Calculated properties

DFT (r2SCAN) run on α-quartz SiO2 (P3221), B on Si's site next to P on Si's site, charge 0, C1 symmetry, local vibrational mode: the 2nd highest of 6 finished: share of the mode's kinetic energy (on the defect's B) = 0.44, share of the mode's kinetic energy (on an O 1.37 Å from the defect's B, the higher in share of 2 such) = 0.14, share of the mode's kinetic energy (on an O 1.38 Å from the defect's B) = 0.11, share of the mode's kinetic energy (on an O 1.37 Å from the defect's B, the lower in share of 2 such) = 0.09, share of the mode's kinetic energy (on an O 1.46 Å from the defect's P) = 0.04, share of the mode's kinetic energy (on the defect's P) = 0.03
LAK + Landauer transport run on interstitial O at the asymmetric 33.6° grain boundary (-2 -13 5)/(-3 -3 2) (Σ33) in bcc Mo, site ranked 57 of 90 from the most stable by a learned potential, 0.72 solute atoms per nm² (remark: the same calculation in r2SCAN missed its lab check on pure metals' clean boundaries) finished: specific resistance added to the clean boundary's = 0.073 fΩ m², specific resistance = 0.960 fΩ m², mean electron reflection probability (incident from the (-2 -13 5) grain) = 53.2 %, mean electron reflection probability (incident from the (-3 -3 2) grain) = 52.7 %, Landauer conductance per area = 0.5517 ×10¹⁵ S/m²
optB88-vdW//rev-vdW-DF2 run on L10 PtZn (P4/mmm) (remark: not checked against measurements) finished: harmonic free energy of formation at 200 °C = -0.546 eV/atom, harmonic free energy of formation at 300 °C = -0.542 eV/atom, harmonic free energy of formation at 400 °C = -0.538 eV/atom
rev-vdW-DF2//r2SCAN+rVV10 run on dimerized Si0.5Ge0.5(100)-(2×1) with all dimer atoms singly capped by chlorine, etch step (*Ge)2(*GeCl)SiCl → the surface without it + SiCl2(g) (SiCl2 leaving, with its neighbour's Cl), at the Si that starts bonded to Cl at 2.04, Ge at 2.38, Ge at 2.39 and Ge at 2.46 Å, whose 2.39 Å bond breaks, whose 2.38 Å bond breaks, whose 2.46 Å bond breaks, 1.22 nm² cell (remark: r2SCAN+rVV10 missed its lab check on barriers; for the first to leave a perfect terrace; one random arrangement of the alloy) finished: overall barrier (largest rise from any state to a later one, desorption included) = 3.37 eV
r2SCAN+rVV10 run on tetragonal (P42/nmc) phase of ZrO2 doped with Gd on 12.5% of cation sites, with 3.12% of the O sites vacant for charge compensation, clamped to the polar phase's (001) plane at 0% biaxial strain, in its own lowest orientation, one quasi-random Zr28Gd4O62 cell (remark: the tetragonal cell is distorted, and is tetragonal only on average) finished: effective coordination number of Gd = 7.5, mean bond length of Gd = 2.365 Å, effective coordination number of Zr = 6.5, mean bond length of Zr = 2.147 Å, effective coordination number of O = 3.3, mean bond length of O = 2.166 Å
ωB97X-D3(BJ) run on ligand-exchange intermediate for MoOF4(g) + AlCl3(g) → MoOClF3(g) + AlCl2F(g), singlet, with both the old and the new bonds finished: entropy at 298 K and 1 bar relative to the separated reactants = -164.5 J/(mol K), total Hirshfeld charge on the first reactant's atoms = 0.06 e
DFT (r2SCAN) run on amorphous multicomponent oxide with In, Ga and Zn cations in a mole ratio of 1:1:2, O atom (bonded to 1 In, 1 Ga and 1 Zn; 2.51 Å from the defect) at interstitial H (charge -1; as H on metal; nearest metals Zn at 1.7 Å, Ga at 1.7 Å, Zn at 2.9 Å, Zn at 3.0 Å and In at 3.3 Å) (remark: not checked against measurements; a learned potential made the glass; usually not the lowest form at this charge; includes a lasting rearrangement of the glass; without the cell's charged background, about 0.2 eV higher per unit of positive charge; with the core hole its sign may differ) finished: initial-state O 1s binding-energy shift (relative to its element's mean in the defect-free film) = -0.14 eV, initial-state O 1s binding-energy shift (relative to the same atom without the defect) = -0.20 eV
HSE06 on r2SCAN geometries run on amorphous In-Zn oxide (In:Zn = 1:3), O atom (bonded to 1 In and 3 Zn; 3.59 Å from the defect) at an O vacancy (charge 0; the missing O was bonded to 1 In and 3 Zn; nearest metals Zn at 1.7 Å, Zn at 1.9 Å, In at 2.2 Å, Zn at 2.4 Å and Zn at 3.1 Å) (remark: such values missed their lab check; a learned potential made the glass; it may ionize in a larger cell) finished: quadrupole coupling C_Q of ¹⁷O = 2.40 MHz